DFT results

| compound | functional | Mn-F distance to the leaving ligand in the reactant [Å] | total Wiberg-Mayer bond order to the leaving ligand | relaxed force constant of the bond that breaks [N/m] | Bader charge on the leaving ligand in the reactant [e] | electronic dissociation energy to unrelaxed fragments [kJ/mol] |
|---|---|---|---|---|---|---|
| gas-phase reaction MnF2 → MnF + F | PBE0-D3(BJ) | 1.787 | 0.52 | 372 | -0.75 | 532 |